Simulation summary

Crystal; Space group; Case; Theory; Remark; Result
HI* dissociation into H* and I* on Cl-covered Rh(111) (7.0 Cl atoms nm⁻²); -; cell cross-section 1.01 nm^2; harmonic transition-state theory on RPBE//rev-vdW-DF2; -; log10 kb (s⁻¹ per site, unit coverages) at 300 °C 4.6
shorted FeCAP made of (001)-oriented Pca21 Hf₀.₅Zr₀.₅O₂ and (111)-oriented, titanium-terminated TiN electrodes; -; 8 cation planes thick, ordered alloy, rock-salt TiN strained to fit the film, abrupt single-domain model, polarization counted from cubic fluorite, with 1/2 O removed and 1/2 F added for each outermost cation at its top interface, polarized away from the top interface; PBEsol on r²SCAN+rVV10 geometries; "not checked against measurements; the film became distorted at an interface; the reference film became distorted at an interface"; change in the top electron barrier on going from the stoichiometric to the off-stoichiometric interface 0.00 eV
cyclo[CH₂CH₂CHCHCH₂CHCHCH] adsorbed on Al/Cu-terminated η2-CuAl(001) (axes b < c < a); -; -; rev-vdW-DF2; -; "smallest bond length between C of the adsorbate and Al of the surface 2.05 Å; longest C-C bond length in the adsorbate 1.56 Å"
gas-phase ligand exchange Ir(cod)Cp + Al(CH3)3 → Ir(CH3)(cod) + Al(CH3)2Cp; -; cod: 1,5-cyclooctadiene; transition-state theory with Eckart tunneling on PBE0-D3(BJ)//ωB97X-D3(BJ); "not checked against measurements; in ωB97M-V at 300 °C it's limited by the products' separation, so only an upper bound; part of the path wasn't followed, so the barrier may be higher"; "log₁₀ of the rate coefficient in cm³ molecule⁻¹ s⁻¹ at 100 °C in the high-pressure limit -32.3; log₁₀ of the rate coefficient in cm³ molecule⁻¹ s⁻¹ at 200 °C in the high-pressure limit -27.2; log₁₀ of the rate coefficient in cm³ molecule⁻¹ s⁻¹ at 300 °C in the high-pressure limit -23.8; log₁₀ of the rate coefficient in cm³ molecule⁻¹ s⁻¹ at 400 °C in the high-pressure limit -21.5"
polar o-HfO₂ co-doped on the cation sublattice with Sr (6.25%) and Nb (12.5%); -; zero stress, single Hf₂₆Nb₄Sr₂O₆₄ SQS, lowest-energy unconstrained switching path found, 32 f.u. reversed; HSE06 on r²SCAN+rVV10 geometries; not checked against measurements; activation barrier for ferroelectric switching 22.4 meV per formula unit
tetragonal STO; -; Ti-site Au, net magnetization 0 μB (q = -1), 1 μB (q = -2); DD-r²SCAN; "one charge is never the lowest (negative U); depends on the cell's size; may include a distortion of the host itself"; "configuration coordinate displacement ΔQ for the -1/-2 transition 1.96 amu^½ Å; maximum displacement of any atom between the q = -1 and q = -2 geometries 0.15 Å"
amorphous In-Zn oxide (In:Zn = 1:2); -; O atom (neighbours Zn at 1.92 Å (which has 4 O), Zn at 1.96 Å (4 O), In at 2.05 Å (5 O), In at 2.40 Å (6 O)), defect-free, quenched sample 7, 1 eV broadening, energy scale calibrated to ZnO's measured peak; r²SCAN with a full core hole; "such values missed their lab check; a learned potential made the glass"; "photon energy at which the O K-edge absorption cross section first reaches 0.25 Mb 531.62 eV; centroid energy of the O K-edge absorption spectrum between 528 and 548 eV 538.96 eV; O K-edge XAS peak position (1st of 3 peaks) 534.3 eV; absorption peak position E_peak at the O K edge (peak 2 of 3) 537.3 eV; hν at O K-edge XAS peak 3 of 3 546.2 eV"
α-cristobalite SiO2(101) with 4.9 single silanols per nm²; -; etch step (*O)3Si(CH3) + OH(g) → (*O)3Si(CH2•) + H2O(g) (OH• taking H), 1.63 nm² cell; transition-state theory on HSE06-D3(BJ)//r²SCAN+rVV10 with a CCSD(T) cluster correction; "this method missed its lab check on barriers; a barrierless path may exist; semilocal DFT tends to lower or remove radicals' barriers"; "decadic logarithm of the barrier-crossing frequency per vacant site in s⁻¹ from the gas at 1 Torr and 250 °C 4.9; decadic logarithm of the barrier-crossing frequency per vacant site in s⁻¹ from the gas at 1 Torr and 600 °C 4.0; log₁₀ of the surface reaction rate constant k (s⁻¹) from the adsorbed state at 25 °C 10.2; log₁₀ of the surface reaction rate constant k (s⁻¹) from the adsorbed state at 250 °C 11.0; log₁₀ of the surface reaction rate constant k (s⁻¹) from the adsorbed state at 600 °C 11.5"
6-layer stack of BN in Ab Bc Ab Ca Ab Bc stacking; -; stacking notation starts at the bottom, capitals mark anions; r²SCAN+rVV10; not checked against measurements; "change in average atomic-site electrostatic potential from layer 1 to layer 2 (numbered from the bottom up) 139.2 mV; interlayer electron transfer from layer 1 up to layer 2 -3.30 ×10¹² cm⁻²; change in average atomic-site electrostatic potential from layer 2 to layer 3 (numbered from the bottom up) -118.2 mV; interlayer electron transfer from layer 2 up to layer 3 3.23 ×10¹² cm⁻²; change in average atomic-site electrostatic potential from layer 3 to layer 4 (numbered from the bottom up) -121.6 mV; interlayer electron transfer from layer 3 up to layer 4 3.28 ×10¹² cm⁻²"
polar orthorhombic hafnia; Pca2₁, orthorhombic; defect pair of Hf-site La and Hf-site Si, charge 0, spin 1/2, about C1 symmetry, nucleus: Hf with 7 O at 2.05 to 2.31 Å, 2.16 Å from the atom with the most spin; r²SCAN on HSE06 geometries; "a lower, rearranged state exists; the electron may be partly the host's own"; net spin within the atom's Voronoi cell 0.002 electrons
bond scission in CH₃OH* to give CH₃* and OH* on Ru(0001) with a pre-existing CO adlayer of density 9.8 nm⁻²; -; cell cross-section 1.02 nm^2; RPBE//rev-vdW-DF2; not checked against measurements; ΔrE for separately adsorbed species 0.06 eV
a shorted capacitor of wurtzite Al0.67Sc0.33N (0001) between Mo(110) electrodes; -; 8 cation planes thick, ordered alloy with zigzag chains of the rarer cation, bcc Mo strained to fit the film, single domain, with Ga in place of all the outermost cations at its top interface, polarized toward the top interface, at the interface that the polarization points away from; r²SCAN+rVV10; not checked against measurements; "out-of-plane separation Δz between the film's outermost cations and the electrode's terminating plane 2.55 Å; corrugation of the electrode plane nearest the film 0.29 Å; areal Bader charge density of the nearer half of the electrode 3.51 e/nm²; mean Bader charge on the outermost nitrogen atoms of the film -2.02 e; furthest extent of the film's nitrogen beyond its last cation layer towards the electrode 0.87 Å"
Si(111):OH (1 ML OH on the top Si atoms) after substitution of 7.8 OH nm⁻² by Cl; -; reaction OH(surface) + HCl(g) → Cl(surface) + H2O(g), 1.15 nm^2 surface supercell; rev-vdW-DF2//r²SCAN+rVV10; r2SCAN+rVV10 missed its lab check on metals; "coverage-averaged reaction energy, 0 → this coverage -0.15 eV; mean ΔE_rxn from 5.2 nm⁻² up to this coverage -0.11 eV"
cell of 16 SrO formula units in the NaCl structure with 4 Be substituting for Sr; -; P1, one SQS, σij = 0, pseudocubic frame with a ≤ b ≤ c; DFT-PBEsol; the same calculation in r2SCAN+rVV10 missed its lab check; "soft-mode frequency along the a axis 236 cm⁻¹; b-axis soft-mode frequency 236 cm⁻¹; soft-mode frequency (E ∥ c) 169 cm⁻¹; proportion of the ionic dielectric response along a arising from the soft phonon 0.09; soft-mode share of the b-axis lattice permittivity 0.08; soft-mode dielectric strength normalised to the sum over all polar phonons (E ∥ c) 0.11"
AlN(0001), with OH on three in four of the top Al atoms and H2O on the rest; -; "band of the Al-O stretch of OH bonded to Al (mixed with the bend of OH bonded to Al; motion of the slab's own bonds; the higher in wavenumber of 2 such; 2 modes per cell), 1.0 nm² cell"; r²SCAN+rVV10; the slab has an unscreened polarization field; average bond length for the stretching mode 1.758 Å
Ge-doped GaP (F-43m, 3.9×10²⁰ cm⁻³, 1.56% of Ga sites substituted); -; neutral dopants on a regular lattice, r2SCAN cell of the dopant-free crystal, SOC off; TASK on r²SCAN geometries; "not checked against measurements; its carriers are neither clearly free nor bound"; "VBM energy of the doped crystal relative to the pristine VBM, after alignment at the host cores -0.015 eV; unfolded weight at the valence band edge Ev 100 %; Ge character at the top of the valence band 0.2 %; VBM spin splitting (minority − majority) 0.001 eV"